We ran PET-MAD-S 1.6 (machine-learned potential) on CGe₂Si (P4̄m2) (-2% biaxial strain parallel to (001)) and found that its strain energy is 7.373 meV atom⁻¹ and its mean biaxial stress (tension positive) is -3.698 GPa.
We ran PBEsol on GeO₄Sn (Cmmm) (ε_[010] = -1.2%, uniaxial) and found that its strain energy is 2.139 meV atom⁻¹ and its uniaxial normal stress (compression negative) is -5.082 GPa.
We ran PBEsol on wurtzite lithium chloride (-0.8% biaxial strain parallel to (0001)) and found that its strain energy is 0.390 meV atom⁻¹ and its mean biaxial stress (tension positive) is -0.297 GPa.
When LiMnO₄Rh (Imma) (uniaxial [100] strain of +2%, laterally clamped) is calculated with PET-OMat-S (machine-learned potential), the strain energy is 2.621 meV atom⁻¹ and the uniaxial normal stress (compression negative) is 3.802 GPa.
We ran PET-MAD-S 1.6+D3(BJ) (machine-learned potential) on Mo₂S₅Se₃W₂ (Cm) (shear strain of +6.75% between the [001] and [010] directions) and found that its strain energy is 23.14 meV atom⁻¹ and its σ_shear is 5.805 GPa.
We ran PBEsol on CaF₆Sr₂ (Immm) ((001)-plane biaxial strain: +3.6%, cell clamped out of plane) and found that its strain energy is 19.42 meV atom⁻¹ and its mean biaxial stress (tension positive) is 5.274 GPa.
When LuO₈Ta₂Y (P2) (+1% biaxial strain parallel to (001)) is calculated with PBEsol, the strain energy is 1.742 meV atom⁻¹ and the mean biaxial stress (tension positive) is 2.579 GPa.
When C₄Si₂TaTi (P3m1) (+1.6% biaxial strain parallel to (112̄0)) is calculated with PET-OMAD-S (machine-learned potential), the strain energy is 7.421 meV atom⁻¹ and the mean biaxial stress (tension positive) is 6.140 GPa.
We ran PBE on quartz-type gallium arsenate (+2% biaxial strain parallel to (0001)) and found that its strain energy is 1.589 meV atom⁻¹ and its mean biaxial stress (tension positive) is 1.111 GPa.
We ran MACE-MPA-0 (machine-learned potential) on CoMnO₆Sr₂ (P4/mmm) (-0.8% biaxial strain parallel to (100)) and found that its strain energy is 0.776 meV atom⁻¹ and its mean biaxial stress (tension positive) is -1.327 GPa.
When a sheet of Ga₂SSe (biaxial in-plane strain ε = +1%) is calculated with PET-OMat-S (machine-learned potential), the strain energy is 1.674 meV atom⁻¹ and the avg. in-plane σ2D (tension > 0) is 0.873 N/m.
When GeSi₂Sn (Pmm2) (+2% biaxial strain parallel to (001)) is calculated with PET-MAD-S 1.6 (machine-learned potential), the strain energy is 6.474 meV atom⁻¹ and the mean biaxial stress (tension positive) is 2.103 GPa.
When CaZrO₃ (calcium zirconate) (P3m1) (-2% biaxial strain parallel to (0001)) is calculated with PBE, the strain energy is 10.40 meV atom⁻¹ and the mean biaxial stress (tension positive) is -6.611 GPa.
We ran MACE-MPA-0 (machine-learned potential) on Ge3Si (P63mc) (-1.6% biaxial strain in the (0001) plane) and found that its strain energy is 6.399 meV atom⁻¹ and its mean biaxial stress (tension positive) is -2.922 GPa.
We ran PET-MAD-S 1.6 (machine-learned potential) on O₈Ti₃Zr (C2/m) ((001)-plane biaxial strain: +2%, cell clamped out of plane) and found that its strain energy is 13.77 meV atom⁻¹ and its mean biaxial stress (tension positive) is 9.735 GPa.
We ran PET-OMat-S (machine-learned potential) on a sheet of SSe₃W₂ (+3% uniaxial strain along the shortest lattice vector, other dimensions fixed) and found that its strain energy is 9.508 meV atom⁻¹ and its σ2D (uniaxial, tensile positive) is 3.154 N/m.
We ran PBE+D3(BJ) on BH₈NaO₇ (P1̄) (+1% biaxial strain parallel to (001)) and found that its strain energy is 0.054 meV atom⁻¹ and its mean biaxial stress (tension positive) is 0.495 GPa.
When GeO₄Si (Cmmm) (ε_[010] = +3%, uniaxial) is calculated with optB88-vdW, the strain energy is 10.03 meV atom⁻¹ and the uniaxial normal stress (compression negative) is 11.35 GPa.
When Bi2FeAlO6 (R-3) (-1% biaxial strain in the (0001) plane) is calculated with SevenNet-l3i5 (machine-learned potential), the strain energy is 1.823 meV atom⁻¹ and the mean biaxial stress (tension positive) is -2.193 GPa.
We ran PBE on a sheet of HfSe₂Te₂Zr (biaxial in-plane strain ε = +1.2%) and found that its strain energy is 2.358 meV atom⁻¹ and its avg. in-plane σ2D (tension > 0) is 0.694 N/m.
When HfTa₃ (Cmmm) (uniaxial [001] strain of +3%, laterally clamped) is calculated with CHGNet 0.3.0 (machine-learned potential), the strain energy is 11.31 meV atom⁻¹ and the uniaxial normal stress (compression negative) is 6.147 GPa.
When In3BAs4 (Pm) (+4.5% uniaxial strain along [010]) is calculated with PBE, the strain energy is 9.946 meV atom⁻¹ and the uniaxial normal stress (compression negative) is 2.770 GPa.
We ran PBEsol on α-cesium tin bromide (+0.8% biaxial strain parallel to (001)) (remark: doubtful) and found that its strain energy is 0.786 meV atom⁻¹.
We ran PBE on PbSSeSn (R3m) (shear strain of +2.25% between the [11̄00] and [0001] directions) and found that its strain energy is 1.131 meV atom⁻¹ and its σ_shear is 0.674 GPa.
When As₃Ca₂In₃ (P4mm) (ε_[110] = -0.5%, uniaxial) is calculated with SevenNet-l3i5 (machine-learned potential), the strain energy is 0.028 meV atom⁻¹ and the uniaxial normal stress (compression negative) is -0.073 GPa.
When Mg₅O₆Zn (C2/m) (shear strain of +3% between the [001] and [010] directions) is calculated with PBEsol, the strain energy is 2.295 meV atom⁻¹ and the σ_shear is 2.604 GPa.
When NbAs (niobium arsenide) (I4₁md) (uniaxial [100] strain of +3%, laterally clamped) is calculated with PBEsol, the strain energy is 12.85 meV atom⁻¹ and the uniaxial normal stress (compression negative) is 8.028 GPa.
We ran PBE+D2 on hcp magnesium (uniaxial [112̄0] strain of +2.25%, laterally clamped) (remark: doubtful) and found that its strain energy is 1.814 meV atom⁻¹.
When FeKSe₂ (C2/c) (+1% biaxial strain parallel to (001)) is calculated with SevenNet-l3i5 (machine-learned potential), the strain energy is 0.476 meV atom⁻¹ and the mean biaxial stress (tension positive) is 0.270 GPa.
We ran PET-OMat-S (machine-learned potential) on GeSn5N8 (Pm) (+1.5% shear strain between [001] and [010]) and found that its strain energy is -0.220 meV atom⁻¹ and its σ_shear is 0.402 GPa.
When MgSnSi2O7 (C2) (+1.12% shear strain between [001] and [010]) is calculated with SevenNet-l3i5 (machine-learned potential), the strain energy is 0.425 meV atom⁻¹ and the σ_shear is 1.046 GPa.
When KYS2 (R-3m) (+0.5% uniaxial strain along [11-20]) is calculated with WC, the strain energy is 0.161 meV atom⁻¹ and the uniaxial normal stress (compression negative) is 0.404 GPa.